Computed values

## aluminium nitride (P6₃mc), primary knock-on aluminum atom, wurtzite structure, bonded to 4 N, 192-atom cell at 0 K, kicked along [0.78 0.11 -0.89 -1], 52° from pointing at a bonded neighbour, on a line that passes 1.0 Å from the Al atom 4.2 Å ahead, one trajectory after a recoil of 42.8 eV
r²SCAN results
remark: not checked against measurements
max. PE over trajectory frames (perfect lattice taken as zero): 32.76 eV

## trisilicon tetranitride, primary knock-on nitrogen atom, β-Si₃N₄, PKA on a threefold axis and bonded to 3 Si, 182-atom supercell, 0 K, recoil direction ~3° from [112̄0], 22° from the direction to a bonded neighbor, impact parameter 0.2 Å with the N atom 4.8 Å ahead, single trajectory, PKA energy 32.6 eV
r2SCAN molecular dynamics results
ΔE_pot at 25.7 fs (relative to the pristine crystal): 16.99 eV
ΔE_pot at 39.37 fs (relative to the pristine crystal): 25.14 eV
ΔE_pot at 58.36 fs (relative to the pristine crystal): 25.57 eV
ΔE_pot at 87.66 fs (relative to the pristine crystal): 19.46 eV
ΔE_pot at 129.71 fs (relative to the pristine crystal): 18.88 eV
ΔE_pot at 195.67 fs (relative to the pristine crystal): 18.17 eV

## hafnium(IV) oxide, primary knock-on oxygen atom, monoclinic baddeleyite structure, axes a < b < c, β = 99°, bonded to 3 Hf, 192-atom cell at 0 K, kicked along [-1 -0.35 0.36], 68° from pointing at a bonded neighbour, on a line that passes 0.8 Å from the Hf atom 3.5 Å ahead, one trajectory after a recoil of 35.7 eV
r²SCAN results
remark: not checked against measurements
max. PE over trajectory frames (perfect lattice taken as zero): 24.52 eV

## silicon(IV) oxide, primary knock-on oxygen atom, alpha-quartz lattice, 180-atom simulation box at 0 K, single 17.2 eV recoil event along [1 -0.75 -0.25 0.2] from a site 2-fold coordinated by Si, 66° off head-on with a bonded neighbor, O atom 3.0 Å along and 1.4 Å off the launch line
HSE06 on r2SCAN geometries results
remark: not checked against measurements; may be off, as a trajectory didn't conserve energy well
max. PE over trajectory frames (perfect lattice taken as zero): 14.20 eV

## magnesium monoxide (Fm3̄m), primary knock-on magnesium atom, PKA coordinated by 6 O, 184-atom supercell, 0 K, recoil about 3° off [110] and 43° from the direction to a bonded neighbor, impact parameter 0.1 Å with the Mg atom 3.0 Å ahead, single trajectory, PKA energy 35.7 eV
HSE06 on r2SCAN geometries results
remark: not checked against measurements
max. PE over trajectory frames (perfect lattice taken as zero): 22.15 eV

## elemental silicon (Fd3̄m), primary knock-on silicon atom, E_PKA = 15.7 eV, single run, coordination 4 Si, 144-atom box, 0 K, recoil angle ≈3° to [100] and 52° to a PKA-to-neighbor bond vector, impact parameter b = 1.9 Å for Si 1.4 Å ahead
r2SCAN molecular dynamics results
ΔE_pot at 36.44 fs (relative to the pristine crystal): 8.86 eV
ΔE_pot at 57.27 fs (relative to the pristine crystal): 12.11 eV
ΔE_pot at 81.84 fs (relative to the pristine crystal): 12.77 eV

## carborundum (F4̄3m), primary knock-on carbon atom, primary knock-on atom with 4 bonds to Si, initial kinetic energy 22.6 eV, directed along [1 0.08 0.09], 55° from head-on with a bonded neighbor, aimed 0.5 Å wide of the C atom 4.3 Å ahead, one 184-atom simulation at 0 K
r2SCAN molecular dynamics results
ΔE_pot at 2.36 fs (relative to the pristine crystal): 2.26 eV
ΔE_pot at 3.55 fs (relative to the pristine crystal): 4.46 eV
ΔE_pot at 4.78 fs (relative to the pristine crystal): 6.70 eV
ΔE_pot at 7.47 fs (relative to the pristine crystal): 9.96 eV
ΔE_pot at 10.56 fs (relative to the pristine crystal): 10.74 eV
ΔE_pot at 16.66 fs (relative to the pristine crystal): 15.94 eV

## aluminum(III) oxide, primary knock-on oxygen atom, corundum structure, PKA coordinated by 4 Al, 190-atom supercell at 0 K, recoil direction [0.96 -1 0.04 0.74], 29° from the direction to a bonded neighbor, impact parameter 0.8 Å with the O atom 2.6 Å ahead, single trajectory, PKA energy 46.9 eV
PBEsol on r2SCAN geometries results
remark: not checked against measurements
max. PE over trajectory frames (perfect lattice taken as zero): 32.27 eV

## ordered Si₀.₅Ge₀.₅ (F4̄3m), primary knock-on silicon atom, PKA coordinated by 4 Ge, 144-atom supercell, 0 K, recoil about 3° off [110] and 38° from the direction to a bonded neighbor, impact parameter 0.2 Å with the Si atom 3.9 Å ahead, single trajectory, PKA energy 20.6 eV
RPBE on r2SCAN geometries results
remark: not checked against measurements
max. PE over trajectory frames (perfect lattice taken as zero): 13.76 eV

## gallium monoarsenide (F4̄3m), primary knock-on arsenic atom, primary knock-on atom with 4 bonds to Ga, initial kinetic energy 14.3 eV, directed along [0.75 0.4 1], 54° from head-on with a bonded neighbor, aimed 1.3 Å wide of the As atom 3.8 Å ahead, one 144-atom simulation at 0 K
r2SCAN molecular dynamics results
ΔE_pot at 679.82 fs (relative to the pristine crystal): 9.80 eV

## germanium (Fd3̄m), primary knock-on germanium atom, E_PKA = 11.9 eV, single run, coordination 4 Ge, 144-atom box, 0 K, recoil angle ≈3° to [111] and 3° to a PKA-to-neighbor bond vector, impact parameter b = 0.1 Å for Ge 2.5 Å ahead
RPBE on r2SCAN geometries results
remark: not checked against measurements
max. PE over trajectory frames (perfect lattice taken as zero): 8.18 eV

## carbon (Fd3̄m), primary knock-on carbon atom, single 42.8 eV recoil along [-1 -0.32 -0.49] in a 184-atom cell at 0 K, 4-fold C coordination, launched 54° from the vector to a bonded neighbour, initial line of flight passing 0.4 Å from the C atom 2.9 Å ahead
PBEsol on r2SCAN geometries results
remark: not checked against measurements
max. PE over trajectory frames (perfect lattice taken as zero): 33.62 eV

## MoS2, recoiling S atom, 2H polytype, bonded to 3 Mo, 150-atom cell at 0 K, at r2SCAN+rVV10's lattice, kicked about 3° off [000-1], 128° from pointing at a bonded neighbour, on a line that passes 0.2 Å from the Mo atom 4.7 Å ahead, one trajectory after a recoil of 8.29 eV
HSE06 on r2SCAN geometries results
remark: not checked against measurements
max. PE over trajectory frames (perfect lattice taken as zero): 7.68 eV